Calculations on an indium substitutional on tin (next to 4 Sn) in Ge3 Si2 Sn5 (Cm) (1/15 substitution) with LDA yield a ΔE_sub of 0.27 eV.

With PBE, we obtain for substitutional indium (site 1 of 2) in 4H-Ag (1/36 substitution) (remark: doubtful: it includes the strain energy of another functional's geometry) a ΔE_sub of -0.42 eV.

Calculations on Se substituting for As in In3AsSb2 (Cm) (1 in 5) with AM05 (remark: doubtful: it includes the strain energy of another functional's geometry) yield a ΔE_sub of -0.37 eV.

With PBE+D3(BJ), we obtain for a bismuth substitutional on tungsten (site 2 of 2) in Nb1 S8 Ta1 W2 (P1) (1/4 substitution) a ΔE_sub of 4.51 eV.

With SevenNet-l3i5+D3(BJ) (machine-learned potential), we obtain for a chlorine substitutional on oxygen (site 4 of 4) in Ba2 Hf3 O9 Sr1 (Cmmm) (1/18 substitution) a ΔE_sub of 3.75 eV.

With vdW-DF2, we obtain for a lanthanum substitutional on barium (site 1 of 2) in Ba2 O9 Sr1 Ti3 (Amm2) (1/4 substitution) (remark: doubtful: it includes the strain energy of another functional's geometry) a ΔE_sub of -0.75 eV.

With revPBE, we obtain for a magnesium substitutional on sodium in Na1 Nb1 S2 (P6_3/mmc) (1/8 substitution) (remark: doubtful: it includes the strain energy of another functional's geometry) a ΔE_sub of 1.28 eV.

With r2SCAN, we obtain for Si substituting for Ga in In2GaAlSb4 (P-4m2) (1 in 4) (remark: doubtful) a ΔE_sub of 1.45 eV.

Calculations on a carbon substitutional on nitrogen in willemite-II Si3N4 (I-43d) (1/16 substitution) with r²SCAN+D4 (remark: doubtful: it includes the strain energy of another functional's geometry) yield a ΔE_sub of 3.29 eV.

Calculations on N substituting for O in thenardite (Na2SO4) (Fddd) (1 in 16) with r²SCAN+rVV10 (remark: doubtful: it includes the strain energy of another functional's geometry) yield a ΔE_sub of 4.96 eV.

With optB88-vdW, we obtain for a germanium substitutional on bismuth in Bi1 S4 Ta1 (P-6m2) (1/4 substitution) (remark: doubtful: it includes the strain energy of another functional's geometry) a ΔE_sub of -0.57 eV.

Calculations on a nitrogen substitutional on oxygen (next to 2 Ti) in orthorhombic perovskite BaTiO3 (1/18 substitution) with PBE yield a ΔE_sub of 5.01 eV.

Calculations on O substituting for C in TaNb2CN2 (C2) (under +2.4% of biaxial strain in the (100) plane (on the ordered crystal's own axes), 1 in 4) with LDA yield a ΔE_sub of -4.22 eV.

With MACE-MPA-0 (machine-learned potential), we obtain for a nitrogen substitutional on oxygen (next to 1 Ta) in Ba2 O6 Sc1 Ta1 (P4/mmm) (1/24 substitution) a ΔE_sub of 4.42 eV.

With SCAN, we obtain for an aluminum substitutional on magnesium (site 2 of 3) in As1 Mg3 P1 (Pm) (1/18 substitution) (remark: doubtful: it includes the strain energy of another functional's geometry) a ΔE_sub of 1.28 eV.

With PBEsol, we obtain for a nitrogen substitutional on oxygen in Cr2 Mg1 O4 (I4_1/amd) (1/16 substitution) a ΔE_sub of 3.38 eV.

Calculations on a molybdenum substitutional on iron in Fe1 Li1 P1 (P4/nmm) (1/8 substitution) with revTPSS (remark: doubtful: it includes the strain energy of another functional's geometry) yield a ΔE_sub of 0.95 eV.

Calculations on a tantalum substitutional on tungsten in S4 V1 W1 (P-6m2) (1/4 substitution) with MACE-MPA-0 (machine-learned potential) (remark: doubtful: it includes the strain energy of another functional's geometry) yield a ΔE_sub of -0.67 eV.

With PBE, we obtain for a mercury substitutional on gallium (4-fold site) in Ga1 In1 O3 (P1) (1/6 substitution) a ΔE_sub of 5.25 eV.

With r²SCAN+rVV10, we obtain for Mg substituting for Ti (site 1 of 2) in HfTiSi3Ge (Cm) (1 in 4) (remark: doubtful: it includes the strain energy of another functional's geometry) a ΔE_sub of 2.60 eV.

With PET-MAD-S 1.6 (machine-learned potential), we obtain for a tantalum substitutional on titanium (site 2 of 2) in Ge1 Si3 Ti4 (Fmmm) (1/16 substitution) a ΔE_sub of 0.77 eV.

Calculations on an arsenic substitutional on germanium in Ge2 Si1 Sn1 (P-4m2) (1/16 substitution) with SevenNet-0 (machine-learned potential) yield a ΔE_sub of 0.02 eV.

With MACE-MPA-0 (machine-learned potential), we obtain for Te substituting for As in V3As2Se3 (P-62m) (1 in 6) (remark: not the ground state; doubtful: it relaxed to a cell whose proportions differ from the given one's by over 8%) a ΔE_sub of -0.31 eV.

Calculations on Si substituting for Ga (site 2 of 3) in InGa3O6 (R3) (1 in 12) with LDA yield a ΔE_sub of -0.44 eV.

Calculations on a tin substitutional on aluminum in Al1 Ga1 P1 Sb1 (R3m) (1/7 substitution) with PET-OMat-S (machine-learned potential) yield a ΔE_sub of 0.79 eV.

Calculations on an antimony substitutional on germanium in Ge1 Si3 (R-3m) (1/8 substitution) with PBE yield a ΔE_sub of 1.03 eV.

With PBEsol, we obtain for a tellurium substitutional on arsenic in As1 B3 P2 (Imm2) (1/5 substitution) (remark: doubtful) a ΔE_sub of 2.41 eV.

With r2SCAN, we obtain for an aluminum substitutional on rhodium (site 1 of 2) in Ir1 O8 Rh3 (C2/m) (1/6 substitution) (remark: doubtful: it includes the strain energy of another functional's geometry) a ΔE_sub of -5.22 eV.

Calculations on an antimony substitutional on lead (next to 13 Li and 1 Pb) in Li7 Pb2 (Cmmm) (1/8 substitution) with r2SCAN yield a ΔE_sub of -1.18 eV.

With PBEsol, we obtain for Si substituting for Ga (next to 2 As and 2 P) in Ga2Al2As3P (Pm) (1 in 8) a ΔE_sub of 1.34 eV.

With PBEsol, we obtain for a phosphorus substitutional on sulfur (next to 3 Mg and 1 Zn) in Cd1 Mg2 S4 Zn1 (R3m) (1/16 substitution) (remark: doubtful) a ΔE_sub of 3.25 eV.

With MACE-MPA-0 (machine-learned potential), we obtain for a gallium substitutional on silicon (site 2 of 3) in O2 Si1 (C2) (1/8 substitution) a ΔE_sub of 4.54 eV.